DFT results

Formula	Case	Theory	Remark	Lower limit of log10 of the uptake rate on H-terminated Ge over that on SiO2 (250 °C)	Lower limit of log10 of the uptake rate on H-terminated Ge over that on SiO2 (350 °C)	Upper limit of log10 of the uptake rate on H-terminated Ge over that on SiO2 (250 °C)	Upper limit of log10 of the uptake rate on H-terminated Ge over that on SiO2 (350 °C)
(2×1)-reconstructed Ge(100) with each dimer atom capped by a single H compared with amorphous SiO2 bearing 4.1 OH/nm²	initial uptake of tricarbonyl(trimethylenemethane)ruthenium with no inhibitor, partial pressure of the precursor: 10 Pa	transition-state theory on HSE06-D3(BJ)//r2SCAN+rVV10 (no better than guessing on published processes)	r2SCAN+rVV10 missed its lab check on sticking probabilities; first steps on ideal surfaces, not a film's selectivity; one patch of a glass that a learned potential made; the limits are for a further step that takes 1 s or no time; the reference surface relaxed to a lower form; the slab has a lower form; this approach missed its lab check on selectivity	-7.1	-5.6	-4.9	-1.6